ScAl [Pm-3m], interstitial Cl; r2SCAN (remark: not checked against measurements); ΔEf relative to the most stable Cl site (Sc-rich limit set by E_f = 0 for a native defect) 1.58 eV; ΔEf relative to the most stable Cl site (Al-rich limit set by E_f = 0 for a native defect) 0.66 eV; E_f − E_f,min for Cl sites at mid-range chemical potentials 1.10 eV